compound, space group, theory, remark, energy of formation [eV/atom]
AlGa2AsSb2, No. 156, r2SCAN, -, -0.32
tungsten molybdenum nitride (WMo2N3), No. 164, BLYP, doubtful: it includes the strain energy of another functional's geometry, -0.19